{"compound": "AlVO4", "space_group": "Fd-3m", "method": "r²SCAN", "electron effective mass [mₑ]": 2.86}
{"compound": "Y2InGaN4", "space_group": "Amm2", "method": "optB88-vdW", "computed band gap [eV]": 0.4}